clean Ru(0001) surface, Ni atom (in C3NiO3; bonded to 3 C, and to 3 Ru of the surface) of the adsorbed product of the step Ni(CO)4 → Ni(CO)3* + CO*, at a coverage of 0.99/nm² by r2SCAN+rVV10 (remark: the product may have lower forms) => shortest bond length Ni-C 1.75 Å, longest bond length Ni-C 2.11 Å, shortest bond length Ni-Ru (to the surface) 2.41 Å, longest bond length Ni-Ru (to the surface) 2.56 Å, height above the adsorbate-free surface's top heavy atom 2.0 Å